crystal  symmetry  case  theory  remark  result  experiment
ordered Ba0.5Sr0.5TiO3  Fm-3m, #225  -  LDA  -  atomic volume 11.9 A^3/atom  -
PtLiSi  F-43m, #216  +3% isotropic strain within the (001) plane  LDA  -  DOS near E_F (about ±0.2 eV) 0.436 states/eV per atom; mean Fermi velocity ⟨v_F⟩ 8.252 10⁵ m/s; strain energy per atom 9.329 meV atom⁻¹; mean in-plane normal stress in the tension-positive convention 3.427 GPa  -
SnReSe4  P-6m2, #187  -  rev-vdW-DF2  -  DOS near E_F (about ±0.2 eV) 0.569 states/eV per atom  -
TlCu2Br3  Cmcm, #63  -  AM05  doubtful  m_e* 0.31 m_e  -
TiRuNi2Si8  P2/m  -  revTPSS  -  DOS near E_F (about ±0.4 eV) 0.319 states/eV per atom  -
Fe  I4/mmm, #139  -  PBEsol  -  DOS near E_F (about ±0.4 eV) 1.259 states/eV per atom; max. atomic spin moment m_s 1.397 μ_B  Fe (γ (fcc)): ordered moment = 0.7 μB (for Fe, precipitates in fcc copper, 1.5-4.6 K, neutron diffraction)
VO2  Fm-3m, #225  -  revPBE  without LO-TO splitting  highest-frequency Γ mode without LO–TO splitting 537 cm-1  VO2 (low-temperature phase, P21/c): highest zone-centre phonon = 710 cm⁻¹ (infrared-active, E perpendicular to a_m, infrared spectroscopy)
BaZnVO4  I4mm, #107  -  LDA  -  unit cell dimension a 3.783 angstrom; c-axis lattice parameter 13.15 angstrom; D_calc 5.606 g/cm³; mean nearest-neighbour (NN) spacing 2.003 angstrom  -
ZrZn3  I4/mmm, #139  -  PBEsol  -  atomic volume 15.9 A^3/atom  -
ordered GeS0.25Se0.75  Pm, #6  -  rev-vdW-DF2  -  shortest bond length from Se to its first coordination sphere 2.585 angstrom; d_max from Se to its first coordination shell 2.603 angstrom  -
MgS  P63mc  -  r2SCAN  -  m_e* 0.28 m_e  -
ordered In0.5Ga0.5P0.5As0.5  R3m, #160  +1% (0001) biaxial strain, out-of-plane dimension fixed  PET-OMat-S (machine-learned potential)  -  strain energy per atom 2.149 meV atom⁻¹; mean in-plane normal stress in the tension-positive convention 1.321 GPa  -
BeZnSeTe  Pmm2  -  PBE+D3(BJ)  -  atomic volume 22.3 A^3/atom  -
ordered In0.5Al0.5P0.5As0.5  R3m, #160  +2% (10-10) biaxial strain, out-of-plane dimension fixed  GFN1-xTB (tight binding)  -  strain energy per atom 7.733 meV atom⁻¹; mean in-plane normal stress in the tension-positive convention 2.533 GPa  -
Ga5InN6  P4/mmm, #123  -  PET-MAD-S 1.6 (machine-learned potential)  -  ΔE_f -0.11 eV per atom  -
CoCrS2Br2  -  2D slab  optB88-vdW  -  workfunction 5.91 eV  -